compound	symmetry	case	theory	remark	result
hexagonal FeI3	P63/mcm, no. 193	cell parameters taken from RuI3	vdW-DF-C09	doubtful	electronic DOS in a window of about ±0.2 eV centered on the Fermi energy 1.596 states/eV per atom
TiMoCo	P3m1	on the lattice of WMoCo	PBEsol	-	electronic DOS in a window of about ±0.2 eV centered on the Fermi energy 1.278 states/eV per atom; average Fermi velocity 2.483 10⁵ m/s; electron spin polarization in an energy window around EF -12.21 %; highest spin magnetic moment among all atomic sites 0.727 μ_B
hexagonal ZrNi2Ge	P63/mmc, no. 194	-	SCAN	-	electronic DOS in a window of about ±0.2 eV centered on the Fermi energy 0.683 states/eV per atom
orthorhombic Ti3VC4	Cmmm, no. 65	-	r²SCAN	-	electronic DOS in a window of about ±0.2 eV centered on the Fermi energy 0.300 states/eV per atom
monoclinic Ti2VSe6	C2/m, no. 12	cell parameters taken from Mo2VSe6	TASK	doubtful: a missing or small moment may come from starting with too little spin, or none	electronic DOS in a window of about ±0.2 eV centered on the Fermi energy 0.542 states/eV per atom
Ni2GeSi	P21/m	+2% biaxial strain in the (001) plane, other dimensions held	LAK	-	electronic DOS in a window of about ±0.2 eV centered on the Fermi energy 0.263 states/eV per atom
rhombohedral Nb2CO2	R-3m, no. 166	-	BEEF-vdW	-	electronic DOS in a window of about ±0.2 eV centered on the Fermi energy 0.200 states/eV per atom
Au2GaGe2	Cmc21	on the lattice of Au2GaSn2	r²SCAN	-	electronic DOS in a window of about ±0.2 eV centered on the Fermi energy 0.280 states/eV per atom; modulus of rigidity (Hill average) 15.46 GPa; VRH Young's modulus 29.32 GPa; polycrystalline Poisson's ratio ν (Hill average) -0.052; polycrystalline longitudinal sound velocity 1.874 km s⁻¹; aggregate shear-wave velocity VS 1.357 km s⁻¹
tetragonal LaCu6As2	P4/mmm, no. 123	-	revTPSS	-	electronic DOS in a window of about ±0.2 eV centered on the Fermi energy 0.374 states/eV per atom
VCr	Imma	-	vdW-DF3-opt1	-	electronic DOS in a window of about ±0.2 eV centered on the Fermi energy 0.782 states/eV per atom; average Fermi velocity 4.316 10⁵ m/s
FeNi2Au	R-3m	+1.5% biaxial strain in the (0001) plane, other dimensions held	PBEsol	-	electronic DOS in a window of about ±0.2 eV centered on the Fermi energy 0.962 states/eV per atom; average Fermi velocity 3.460 10⁵ m/s; electron spin polarization in an energy window around EF -65.24 %; highest spin magnetic moment among all atomic sites 2.759 μ_B; E_strain 7.005 meV per atom; half-trace of the in-plane stress tensor (compression negative) 5.741 GPa
hexagonal Zr2S	P63/mmc, no. 194	at a pressure of 2.5 GPa	PBEsol	-	electronic DOS in a window of about ±0.2 eV centered on the Fermi energy 0.435 states/eV per atom
orthorhombic YPtAlGe	Cmcm, no. 63	-	vdW-DF3-opt2	-	electronic DOS in a window of about ±0.2 eV centered on the Fermi energy 0.499 states/eV per atom
α-WB	-	under uniaxial strain of +4.5% in the [100] direction, other dimensions fixed	WC	-	electronic DOS in a window of about ±0.2 eV centered on the Fermi energy 0.322 states/eV per atom
rhombohedral HfZrTaSe6	R3, no. 146	-	HSE12s	-	electronic DOS in a window of about ±0.2 eV centered on the Fermi energy 0.341 states/eV per atom
hexagonal TiCoSi	P-62m, no. 189	-4.5% isotropic strain within the (10-10) plane	LDA	-	electronic DOS in a window of about ±0.2 eV centered on the Fermi energy 0.827 states/eV per atom